Simulation summary

| Crystal | Space group | Method | Remark | Result |
|---|---|---|---|---|
| Zr₃ZnAl₃ | C2/m, no. 12 | DFT (r2SCAN) | - | average QTAIM charge of Zr 1.07 e; average QTAIM charge of Zn -1.63 e; average QTAIM charge of Al -0.53 e |
| beta-thallium tellurite | - | r2SCAN+rVV10 | - | elastic shear modulus 13.5 GPa; modulus of elasticity in tension 34.4 GPa; Poisson's ratio (μ) 0.28; calculated density 8.22 g/cm³; bulk modulus under hydrostatic loading 25.2 GPa; A^U 1.1 |
| Cs₂Ca₂NpO₆ | C2/m, no. 12 | r2SCAN+U | - | Cs 5p orbital occupancy per atom 5.9; occupied Cs 5p band center relative to the valence band maximum -7.60 eV; Np 6d orbital occupancy per atom 1.7; occupied Np 6d band center relative to the valence band maximum -2.67 eV; Np 5f orbital occupancy per atom 3.5; occupied Np 5f band center relative to the valence band maximum -1.06 eV |
| SnV(PO4)2 | P21/m | r2SCAN+U shifted to the HSE06 gap | - | static index of refraction (electronic only) 1.79; high-frequency dielectric constant 3.22; real refractive index (589 nm) 1.81; optical anisotropy Δn in the long-wavelength limit 0.067; Δn at 589 nm 0.144; absorption threshold for vertical transitions at α = 1 μm⁻¹ 1.65 eV |
| MoFe3Pt12 | P4/mmm | DFT (r2SCAN) | - | Mo spin moment magnitude (with SOC) 0.61 Bohr magnetons; Fe spin moment magnitude (with SOC) 3.58 Bohr magnetons; total ms (with SOC) 0.67 μB per formula unit |
| magnesium metastannate | I4/mcm, no. 140 | DFT (r2SCAN) | - | calculated density 5.38 g/cm³ |
| cubic perovskite BaPaO₃ | - | DFT (r2SCAN) | - | average QTAIM charge of Ba 1.57 e; average QTAIM charge of Pa 2.59 e; average QTAIM charge of O -1.39 e |
| Ti₅Ta₂Nb | Fmm2, no. 42 | DFT (r2SCAN) | - | 450 nm reflectance 54 %; 550 nm reflectance 52 %; 633 nm reflectance 53 %; 650 nm reflectance 54 % |
| TiH2Se2 | C2/m | r2SCAN+rVV10 | - | atomic volume 19.1 Å3/atom |
| CoIr₃ | Pmm2, no. 25 | DFT (r2SCAN) | - | average interband contribution to Im(ε) in the 800–2500 nm range 65 |
| Sc₆Ru₅ | Immm, no. 71 | DFT (r2SCAN) | metallic, and in good metals electrons carry most of the heat | B/G 3.30; longitudinal wave velocity 5.10 km/s; transverse wave speed cT 2.37 km/s; average sound speed v_avg 2.67 km/s; Debye temperature 305 K; κL,min 0.81 W/(m K) |
| Li₄Tb₃DyTe₈ | R3̄m, no. 166 | r2SCAN+rVV10 shifted to the HSE06 gap | - | static index of refraction (electronic only) 2.78; high-frequency dielectric constant 7.75; real refractive index (589 nm) 3.19; optical anisotropy Δn in the long-wavelength limit 0.135; Δn at 589 nm 0.271; absorption threshold for vertical transitions at α = 1 μm⁻¹ 2.75 eV |